Compound  Case  Functional  Remark  Result
Ag_Rh defect 4.3 Å beneath the Al/Rh-terminated (110) surface of RhAl  -  RPBE on rescaled rev-vdW-DF2 geometries  the same calculation in rev-vdW-DF2 missed its lab check on pure metals  substitutional energy of Ag at the Rh site (μ_Ag and μ_Rh from the pure solids) 2.52 eV
Si substituting for one Al atom in the top layer of Al/Ru-terminated RuAl(110)  -  r2SCAN+rVV10 on rescaled rev-vdW-DF2 geometries  the same calculation in rev-vdW-DF2 missed its lab check on pure metals; the slab may have a lower magnetic state  substitutional energy of Si at the Al site (μ_Si and μ_Al from the pure solids) -0.50 eV; energy change on moving the impurity to this site from an equivalent site 4.2 Å below the surface -0.08 eV
B_Si defect 0.3 Å beneath the Ni/Si-terminated (111) surface of NiSi  axis convention b < a < c  RPBE on rescaled rev-vdW-DF2 geometries  the same calculation in rev-vdW-DF2 missed its lab check on pure metals  E_subst for B replacing Si, with μ(B) = E(BH3, gas) − (3/2)E(H2, gas) and μ(Si) = E(solid Si) per atom 0.50 eV; energy change on moving the impurity to this site from an equivalent site 4.9 Å below the surface -0.02 eV
Ag in place of one Ir atom in the top plane of the Ir(100) surface  -  BEEF-vdW on rescaled rev-vdW-DF2 geometries  the same calculation in rev-vdW-DF2 missed its lab check on pure metals; the real surface reconstructs, unlike this one  substitutional energy of Ag at the Ir site (μ_Ag and μ_Ir from the pure solids) -0.15 eV; energy change on moving the impurity to this site from an equivalent site 3.8 Å below the surface -1.63 eV
one O atom in W(100) (substitutional site, top surface layer)  O displaced from the lattice site after relaxation  RPBE on rescaled rev-vdW-DF2 geometries  the same calculation in rev-vdW-DF2 missed its lab check on pure metals; metastable, as the impurity lies lower away from the site  E_sub (O from H2O(g) − H2(g), W to W(s)) -0.46 eV; energy change on moving the impurity to this site from an equivalent site 4.6 Å below the surface -4.25 eV
S substituting for one Si atom at a depth of 6.1 Å in Si-terminated CoSi2(111)  -  BEEF-vdW on rescaled rev-vdW-DF2 geometries  the same calculation in rev-vdW-DF2 missed its lab check on pure metals; the thin clean slab is slightly more stable with its upper planes slid  E_sub (S from H2S(g) − H2(g), Si to Si(s)) 1.08 eV
Cu in place of one Al atom 4.2 Å below the Al/Ni-terminated NiAl(110) surface  -  r2SCAN+rVV10 on rescaled rev-vdW-DF2 geometries  the same calculation in rev-vdW-DF2 missed its lab check on pure metals  substitutional energy of Cu at the Al site (μ_Cu and μ_Al from the pure solids) 1.20 eV
one Sn-for-Si substitution 4.4 Å deep in C54-type TiSi2(111) with Si termination  crystal axes a, b, c in order of increasing length  BEEF-vdW on rescaled rev-vdW-DF2 geometries  the same calculation in rev-vdW-DF2 missed its lab check on pure metals; the clean surface is partly reconstructed  formation energy of substitutional Sn on the Si site (relative to bulk solid α-Sn and Si) 1.52 eV